{"formula": "SrRuO3/t-BaTiO3 (P4mm)/SrRuO3 (001) junction with SrO-terminated electrodes at zero bias (short circuit)", "case": "21 cation planes thick, ending in TiO2, cubic perovskite SrRuO3 strained to fit the film, abrupt single-domain model", "xc": "TASK on r2SCAN+rVV10 geometries", "remark": "the same calculation in r2SCAN+rVV10 missed its lab check; includes any change in the interface's bonding", "change in the electron barrier on polarization switching (pointing away from the electrode minus toward it) [eV]": 0.96}
{"formula": "short-circuited Ru(0001)/Hf0.5Zr0.5O2(111)/Ru(0001) capacitor with a polar Pca2_1 film", "case": "6 cation planes thick, ordered alloy, hcp Ru strained to fit the film, abrupt single-domain model, polarization counted from cubic fluorite, with 1/2 O added and 1/2 H added for each outermost cation at its top interface, at the bottom electrode", "xc": "TASK on r2SCAN+rVV10 geometries", "remark": "the same calculation in r2SCAN+rVV10 missed its lab check; includes any change in the interface's bonding", "change in the electron barrier on polarization switching (pointing away from the electrode minus toward it) [eV]": -0.09}